DFT results

Calculations on BeTiO3 (space group Pmc21) with r²SCAN yield a magnetization M of 0.00 μ_B/atom.
When BiCl3 (Pna21) is measured, the cohesive energy is 951.2 kJ/mol (298 K, enthalpy of atomisation at 298.15 K). When BiCl3 (phase not stated) is measured, the density is 4.75 g/cm³ (298 K). With r2SCAN+rVV10, we obtain for BiCl3 (space group P-3) a crystal density of 4.95 g/cm^3, an energy above the lowest-energy combination of other phases of -492 meV atom⁻¹ and a cohesion energy of 2.84 eV atom⁻¹.
With r²SCAN, we obtain for Sr3MgP (space group Pm-3m) a volume of 41.5 Å^3/atom.
With r²SCAN, we obtain for Cs2SrH4 (space group I4/mmm) a r2SCAN-calculated ε_inf of 2.95.
With r²SCAN, we obtain for LiBiS2 (space group I41/amd) an ε_inf of 15.60.
With HSE06 with spin-orbit coupling, we obtain for AuCl (space group I41/amd) a theoretical energy gap of 1.81 eV.
Calculations on K2VMo5S6 (space group Pm) with PBE, from the Fermi surface yield a directionally averaged Drude plasma energy of 1.71 eV.
With r²SCAN, we obtain for Sr3Ca2Au2O8 (space group Fmmm) a crystal density of 6.70 g/cm^3, an energy above the lowest-energy combination of other phases of 35 meV atom⁻¹ and a cohesion energy of 4.82 eV atom⁻¹.